Simulation summary

HSE06 fit to orders, Monte Carlo gives Cu2NiO3 in C2/m (remark: classical, and 643 K with the quantum factor) an antiferromagnetic ordering temperature T_N by HSE06 total-energy mapping of 239 K.
the Wannier-Mott model (on r²SCAN's masses and permittivity) gives argutite (GeO2) (remark: by the Wannier-Mott model) a calculated exciton binding energy Eb accounted for in the optical band gap of 0.19 eV.
r2SCAN meta-GGA predicts that Cr5C2Se in P-1 has a formation energy per atom of -0.02 eV atom⁻¹.
r²SCAN+U gives Sr2YMnO5 in Cmcm (remark: the magnetic order is undecided) a net magnetization of 0.44 μB/atom.
r²SCAN+rVV10 gives AgCd2AlTe4 in I-42m a density ρ of 5.58 g/cc, an E_hull (compound itself excluded from the hull) of 1 meV atom⁻¹ and a cohesive energy per atom of 2.91 eV atom⁻¹.
r²SCAN+rVV10 gives LiMoAsS in P63mc a density ρ of 5.45 g/cc, an E_hull (compound itself excluded from the hull) of 50 meV atom⁻¹ and a cohesive energy per atom of 4.28 eV atom⁻¹.
r2SCAN meta-GGA gives MgZrCu4 in F-43m a formation energy per atom of -0.16 eV atom⁻¹.
r²SCAN+U+rVV10 gives CrTiF8 in P-1 a formation energy per atom of -3.04 eV atom⁻¹.
r²SCAN+U predicts that MgHgNi2O4 in P-3m1 has a calculated minimum direct band gap of 1.39 eV.
HSE06 hybrid DFT gives Li6Ni3Fe5CrO15 in P-1 (remark: the magnetic order is undecided) a maximum atomic magnetic moment μ_max of 3.98 μB, a μ0M of 1.39 T and an energetic preference for ferromagnetism over the lowest-lying alternative ordering of -12 meV per magnetic atom.
r2SCAN meta-GGA predicts that CeVO4 in P21/c has a formation energy per atom of -3.14 eV atom⁻¹.
r²SCAN+rVV10 predicts that Cu5InSe4 in Pc has a formation energy per atom of -0.26 eV atom⁻¹.